Calculations on the (001) surface of V4GaS8 [F-43m] (9.6 Å film) with PBEsol yield a specific surface energy of 0.39 J/m^2.
With BLYP, we obtain for the (1 0 0) surface plane of Br2Cl3Na5 [C2/m] (13.6 Å film) (remark: doubtful: it includes the strain energy of another functional's geometry) a specific surface energy of 0.15 J/m^2.
With revPBE, we obtain for the (0 0 1) surface plane of MnP-type CoP (13.7 Å film) (remark: doubtful: it includes the strain energy of another functional's geometry) a specific surface energy of 1.22 J/m^2.
Calculations on the (110) surface of HfTaC2 [P4/mmm] (4.5 Å film) with PET-OMat-S (machine-learned potential) yield a specific surface energy of 1.60 J/m^2.